Calculated properties

formula  space group  theory  ΔH_f [eV/atom]
hexagonal Rb2PaTaSe6  No. 194  r²SCAN+rVV10  -1.32